DD-PBE0 run on trigonal Cs6OS2 (P-3m1, no. 164) finished: computed minimum direct band gap = 3.905 eV
r2SCAN run on monoclinic Mg2Zn3Se3Te2 (Cm, no. 8) finished: mean high-frequency relative permittivity = 5.941, long-wavelength index of refraction (isotropic average) = 2.438
vdW-DF-C09 run on cubic cadmium silicide (Cd2Si) (Fm-3m, no. 225) finished: average volume per atom = 21.8 A^3/atom
WC run on tetragonal Hf-Ti-Mo-Co compound HfTiMoCo (P4mm, no. 99), on the lattice of HfTiMoPt finished: mean density of states in a window of roughly ±0.2 eV centred on EF = 0.979 states/eV per atom, average vF = 3.272 10⁵ m/s, spin polarisation near the Fermi level = -4.67 %, largest atomic spin magnetic moment = 0.715 μB
PBEsol run on orthorhombic yttrium tungsten oxide (YWO4) (Cmmm, no. 65), on the lattice of ScWO4 finished: mean density of states in a window of roughly ±0.2 eV centred on EF = 0.258 states/eV per atom
HISS run on tetragonal Mo-Rh compound Mo7Rh (P4/mmm, no. 123) finished: computed energy gap = 0.00 eV
PBEsol run on orthorhombic KNaCa2F2Br4 (Amm2, no. 38) finished: static dielectric constant ε0 = 6.9
r2SCAN run on cubic ruthenium aluminum silicide (Ru2AlSi) (Fm-3m, no. 225), +0.5% uniaxial strain along [110] finished: mean density of states in a window of roughly ±0.2 eV centred on EF = 0.391 states/eV per atom, average vF = 6.652 10⁵ m/s, strain-induced change in total energy = 0.335 meV/atom, σ (uniaxial, tension positive) = 1.688 GPa